compound	space group	method	computed electronic band gap [eV]
K2Ca2(SO4)3	P212121	DFT-HSE06	7.62